DFT results

Compound  Space group  System  Theory  Remark  Result
AuGeAs  R3m  on the lattice of AuSiAs  PBE0  -  computed lowest direct bandgap 2.567 eV
IrCu<sub>7</sub>  P4/mmm  -  PBEsol  -  bulk modulus 190 GPa
Pb<sub>3</sub>GeO<sub>8</sub>  R-3  -  MACE-MPA-0 (machine-learned potential)  -  bulk modulus 153 GPa
W<sub>2</sub>VSi<sub>6</sub>  Fmmm  -  r2SCAN  -  electron-phonon interaction constant lambda 0.207; mean free path l<sub>e</sub> of conduction electrons at 300 K 11.29 nm
ordered Mg<sub>0.2</sub>Zn<sub>0.8</sub>Te  I-4  -  PET-OMAD-S (machine-learned potential)  -  softest optical mode frequency at q = 0 (negative if unstable) 57.58 cm-1
Mg<sub>2</sub>Zn<sub>3</sub>CdSe<sub>4</sub>Te<sub>2</sub>  Cm  -  r2SCAN  -  electron effective mass m* 0.13 m_e
ZrSn2S4Se2  P3m1  +3% uniaxial strain along [11-20]  rVV10  -  computed lowest direct bandgap 0.874 eV
CaZrP  P4/nmm  -  PBEsol  -  DOS near E<sub>F</sub> (about ±0.2 eV) 0.354 states/eV per atom; polycrystalline shear modulus in the Voigt-Reuss-Hill approximation 46.02 GPa; isotropic Young's modulus in the Voigt–Reuss–Hill (VRH) scheme 115.3 GPa; C11 134.2 GPa; C12 77.19 GPa; C13 37.02 GPa
Sc<sub>6</sub>AlN<sub>7</sub>  Immm  +0.8% biaxial strain in the (001) plane  r2SCAN+rVV10  -  computed lowest direct bandgap 0.852 eV
La<sub>2</sub>AsTe  P4/mmm  -  MS1  -  V/N 31.6 Å^3/atom
CsRbTeF<sub>6</sub>  P3  -  PBEsol  -  bulk modulus 21 GPa
Sr<sub>2</sub>ZnAsBi  P2<sub>1</sub>/m  -  M06-SX  -  computed lowest direct bandgap 0.671 eV
LiAg<sub>2</sub>Si  Fm-3m  -  r2SCAN  without LO-TO splitting  maximum zone-center phonon frequency (no LO-TO splitting) 335 cm-1
ordered In<sub>0.25</sub>Al<sub>0.75</sub>N  Amm2  -  PBEsol  -  computed energy gap 1.91 eV
antiperovskite AgMn3N  Pm-3m  -  BEEF-vdW  not the ground state  E<sub>form</sub> -0.08 eV per atom
Sr<sub>2</sub>PtZnN  P4/mmm  -  MACE-MPA-0 (machine-learned potential)  -  polycrystalline shear modulus in the Voigt-Reuss-Hill approximation 23.91 GPa; isotropic Young's modulus in the Voigt–Reuss–Hill (VRH) scheme 61.53 GPa; C11 72.90 GPa; C12 10.53 GPa; C13 38.49 GPa; C33 169.9 GPa